Calculated properties

crystal & symmetry & case & theory & result \\
\hline
La3CuGeSe7 & P63, #173 & point defect Cu_{La} & r2SCAN+rVV10 with HSE06 band edges & (−1/−2) thermodynamic transition level above the valence band edge 0.82 eV; (−1/−2) thermodynamic transition level below the conduction band edge 1.33 eV \\
BaAs2O6 & C2/c, #15 & point defect v_{As}, crystallographic site 4e, x/a = 0, y/b = 0.69, z/c = 0.25 & r2SCAN with HSE06 band edges & (−4/−5) thermodynamic transition level above the valence band edge 3.43 eV; (−4/−5) thermodynamic transition level below the conduction band edge 1.57 eV \\
CaAl2Si2-type BaCd2As2 & P-3m1, #164 & point defect H_{i} & DD-RSH-CAM & (+1/−1) thermodynamic transition level above the valence band edge 0.65 eV; (+1/−1) thermodynamic transition level below the conduction band edge 0.38 eV \\
zinc-blende GaAs & F-43m, #216 & point defect Ce_{Ga} & r2SCAN with HSE06 band edges & (+1/0) thermodynamic transition level above the valence band edge 0.26 eV; (+1/0) thermodynamic transition level below the conduction band edge 1.09 eV \\
Ag2Al2Te3S & C2, #5 & point defect Si_{Al} & HSE06 & (+1/−1) thermodynamic transition level above the valence band edge 1.60 eV; (+1/−1) thermodynamic transition level below the conduction band edge 0.55 eV \\
Ag2AlBS4 & I-4, #82 & point defect v_{Ag}, 2c lattice site at (0, 0.5, 0.25) in reduced coordinates & HSE06 & (0/−1) thermodynamic transition level above the valence band edge 0.18 eV; (0/−1) thermodynamic transition level below the conduction band edge 3.05 eV \\
BeSnAsP & I212121 & Li on Be's site & DD-RSH-CAM & (0/−1) thermodynamic transition level above the valence band edge 0.03 eV; (0/−1) thermodynamic transition level below the conduction band edge 1.38 eV \\
MgGeN2 & Cm, #8 & point defect Al_{Mg}, Wyckoff site 2a, x = 0, y = 0, z = 0 & r2SCAN with HSE06 band edges & (+1/0) thermodynamic transition level above the valence band edge 2.72 eV; (+1/0) thermodynamic transition level below the conduction band edge 0.04 eV \\